First-principles data

Within r2SCAN+SOC, Hg substituting for Al (site 4 of 6) in Ru2NiAgAl6 (space group C2) (1 in 18) (remark: doubtful: it includes the strain energy of another functional's geometry) is found to have a ΔE_sub of 1.9 eV.
A Mn substitutional on Mo (Mn_Mo) in Mo2WTaN4 (space group #164) (substitution level 1/8) was studied in SevenNet-0 (machine-learned potential), where its ΔE_sub equals 0.3 eV.